Calculated properties

decomposition of adsorbed CH3C(CH)O to adsorbed CH3CO and adsorbed CH on the Ir(111) surface | rev-vdW-DF2 | breaking C–C bond length in the transition state: 1.77 angstrom | transition-state imaginary-mode wavenumber with immobile slab atoms, sign dropped: 497 cm^-1 | net adsorbate charge at the transition state from Bader analysis: -0.54 e | ΔZPE‡ (forward): -0.09 eV
tetragonal WSi2 (I4/mmm), free-standing [100] nanowire (d = 0.57 nm), 6 atoms per unit cell, composition W2Si4 | DFT-r2SCAN (remark: not checked against measurements; partly reconstructed from the ideal cut) | excess energy with respect to bulk at 0 K: 1.563 eV/atom | excess energy per unit nominal surface area at 0 K: 2.63 J/m²
the aqueous cleavage of the Si-Si bond of SiH(OSiH3)(SiH3)-SiH3 (a cluster model of silicon's native oxide) by F⁻, 3 further explicit waters, etchant at 1 mol/L, associative path | ωB97M-V/SMD//B3LYP-D4 (remark: this method missed its lab check) | relative Gibbs energy of the pre-reactive complex (25 °C, separated reactants as zero): 18.2 kJ/mol | Gibbs free energy of the first intermediate (adduct) relative to the separated reactants at 25 °C: 26.7 kJ/mol | relative Gibbs energy ΔG of INT2 (bond cleaved, incoming group bound to the central atom, 25 °C, separated reactants as zero): 54.3 kJ/mol | INT3 free energy at 25 °C referenced to infinitely separated reactants (after bond scission, with a new group on the reaction center): 61.5 kJ/mol | G_rel of the 4th TS (H transfer, 25 °C, zero at separated reactants): 63.6 kJ/mol | ΔG(separated reactants → product complex) at 25 °C: -72.2 kJ/mol
pristine α-Al2O3(0001), ligand transfer O* + CCl4 → O-CCl3* + Cl*, which hands Cl to a top Al atom (originally bonded to 3 O), 1.37 nm² slab cell | r2SCAN+rVV10 (remark: not checked against measurements) | E_ads before reaction (negative = bound): -0.74 eV
BHF on W(110) | rev-vdW-DF2 | shortest interfacial B–W bond, adsorbate B to surface W: 2.20 angstrom | shortest interfacial H–W bond, adsorbate H to surface W: 1.82 angstrom | B-H bond length of the adsorbed species: 1.36 angstrom | B-F bond length of the adsorbed species: 1.35 angstrom
amorphous oxide with a metal composition of In:Ga:Zn = 5:1:6, O atom (bonded to 4 In; 3.67 Å from the defect) at interstitial H (charge -1; as a hydroxyl; nearest metals Zn at 2.4 Å, Zn at 2.5 Å, In at 2.5 Å, Zn at 2.5 Å and In at 2.9 Å) | DFT-r2SCAN (remark: not checked against measurements; a learned potential made the glass; metals trap two of the electrons, and in HSE06 such forms are almost never as stable as charge +1; includes a lasting rearrangement of the glass; without the cell's charged background, about 0.2 eV higher per unit of positive charge; with the core hole its sign may differ) | initial-state contribution to the O 1s binding energy shift from the average over O atoms in the defect-free film: -0.03 eV | initial-state contribution to the O 1s binding energy shift, referenced to the same atom with no defect present: -0.32 eV
α-quartz SiO2(0001) with 9.7 geminal silanols per nm², etch step (*O)2SiF2 + HF(g) + HF(g) → (*O)SiF3 + *OH + HF(g) (HF breaking the Si-O back bond, with a second HF as the proton's relay), 1.44 nm² cell | rev-vdW-DF2//r2SCAN+rVV10 (remark: r2SCAN+rVV10 missed its lab check on barriers; a higher saddle may lie on the way; the saddle covers only a later part of the step) | activation energy Ea, referenced to the adsorbed state: 1.47 eV | ETS − E_separated reactants: 0.35 eV
H on O's site in a stack of amorphous Al2O3 between Mo(110) electrodes with 6.2 more O per nm², site coordinated to 1 Al and 3 Mo, 1.0 Å from the electrode's surface plane at interface 1, 8.9×10¹³ cm⁻² | LAK (remark: one site in one model; only its sign was checked against measurements) | shift in electron barrier height (positive if the EWF increases): -0.04 eV
dissociation of RhHCl into RhCl and H in the gas phase | CCSD(T)//ωB97X-D3(BJ) (remark: not checked against measurements) | bond dissociation energy at 0 K: 2.60 eV
gas-phase reaction Ru(C4H6)(CO)3 → Ru(C4H6)(CO)2 + CO, C4H6: butadiene | r2SCAN-D4//PBE0-D3(BJ) (remark: this method missed its lab check) | BDE_298: 183.2 kJ/mol
a-InGaZnO4 (cooling rate 270 K/ps), In atom (neighbours O at 2.13, 2.18, 2.19, 2.21 and 2.22 Å; nearest metal Zn at 3.12 Å; 2.1 Å from the defect) at an O vacancy (charge +1; the missing O was bonded to 1 In, 1 Ga and 2 Zn; nearest metals Ga at 1.8 Å, In at 2.1 Å, Zn at 2.3 Å, Zn at 2.5 Å and In at 3.6 Å) | LAK on r2SCAN geometries (remark: not checked against measurements; a learned potential made the glass; the isotropic part lacks core polarization; this form is never the stable one in HSE06) | isotropic part of the ¹¹⁵In hyperfine tensor: 597 MHz | ¹¹⁵In A-tensor principal value (smallest by absolute value): 559 MHz | middle eigenvalue of the In-115 hyperfine matrix (ordered by magnitude): 562 MHz | principal ¹¹⁵In hyperfine coupling constant of greatest magnitude: 668 MHz
gaseous TaO2F⁻, doublet, anion of: fluorodioxotantalum | ωB97X-D3(BJ) | net Hirshfeld charge on the Ta atom: 0.42 e | Hirshfeld charge q(O) per atom: -0.55 e | net Hirshfeld charge on the F atom: -0.32 e | integrated spin density on the Ta atom (Hirshfeld partitioning): 0.99 | Hirshfeld spin population ρ_spin of each O: 0.00 | integrated spin density on the F atom (Hirshfeld partitioning): 0.01
amorphous oxide with a metal composition of In:Ga:Zn = 1:3:6, O atom (neighbours Ga at 1.84 Å (which has 3 O), Ga at 1.87 Å (4 O), Zn at 1.97 Å (5 O); 2.88 Å from the defect) at an O vacancy holding two H (charge 0; as two H on metals; the missing O was bonded to 1 In, 1 Ga and 1 Zn; nearest metals Ga at 2.2 Å, Zn at 2.2 Å, In at 2.3 Å, Zn at 3.3 Å and Zn at 3.5 Å) | HSE06 ΔSCF on r2SCAN geometries (remark: not checked against measurements; a learned potential made the glass) | XPS chemical shift ΔEb of the O 1s level relative to its mean in the defect-free film: 0.27 eV
MoSi2 (I4/mmm), Ge migration by the vacancy mechanism, on Si's site, paired with a vacancy of Si | PBEsol on r2SCAN geometries (remark: not checked against measurements; may not be converged with the cell's size) | solute–vacancy binding enthalpy at 0 K (positive when the pair is bound): 0.19 eV
Y-doped wurtzite AlN with Y on 25% of cation sites, filling adjacent (0001) planes one after another, Al36Y12N48 supercell, zero stress | r2SCAN+rVV10 | V per cation: 24.18 Å3 | c-to-a ratio: 1.634 | average internal parameter u: 0.3777
Si dangling bond (backed by three Si) with added H near the interface of nitrided SiO2 on Si(001), 1.4 angstroms inside the silicon from interface 1 | DFT-r2SCAN (remark: one site in one model; a lower structure may be missing; the same calculation in HSE06 missed its lab check) | energy of the passivation reaction with respect to free H2 molecules, for a Fermi level at the center of the Si bandgap (negative values exothermic): -1.14 eV